{"formula": "TaSi2", "sg": "#180", "case": "V_Ta–H complex, H next to 2 Si and 1 Ta", "xc": "r²SCAN", "remark": "not checked against measurements", "binding energy of interstitial H to the vacancy (positive if they attract, without zero-point energy) [eV]": 0.57, "binding energy of interstitial H to the vacancy (positive if they attract, with zero-point energy) [eV]": 0.59}
{"formula": "NbSi2", "sg": "#180", "case": "V_Nb–H complex, H next to 2 Si and 1 Nb", "xc": "PBEsol on rescaled r2SCAN geometries", "remark": "not checked against measurements", "binding energy of interstitial H to the vacancy (positive if they attract, without zero-point energy) [eV]": 0.47, "binding energy of interstitial H to the vacancy (positive if they attract, with zero-point energy from r2SCAN) [eV]": 0.48}